DFT (PBE) predicts that the (100) surface plane of intermetallic PdAuCu2Sn2 (space group I4mm, No. 107) (8.0 Å thick layer) has a density of states within about 0.2 eV of the Fermi energy of 0.367 states/eV per atom.